Calculated properties

Crystal  Case  Method  Remark  Vertical displacement of SiF2 at 7.51 fs [Å]  Vertical displacement of SiF2 at 16.49 fs [Å]  Vertical displacement of SiF2 at 26.23 fs [Å]  Vertical displacement of SiF2 at 42.73 fs [Å]  Vertical displacement of SiF2 at 84.73 fs [Å]  Vertical displacement of SiF2 at 200.23 fs [Å]
α-quartz SiO2(0001) with 9.7 geminal silanols per nm², then modified (OH replaced by F: 6.3 per nm²)  recoil ejection of SiF2 from the surface, recoil: 17.77 eV to whole SiF2, direction: outward normal, Si-O bonds to surface: 2, depth of group's Si below highest atom: 1.28 Å, cell: 1.44 nm², temperature: 0 K, one trajectory  r2SCAN molecular dynamics  may be off, as the trajectory didn't conserve energy well  0.53  1.07  1.53  2.03  2.50  3.00